DFT results

- delta-AuSn in P63/mmc, -2.4% biaxial strain in the (0001) plane: r2SCAN lowest optical-branch frequency at the BZ center (negative for an imaginary mode) 58.19 1/cm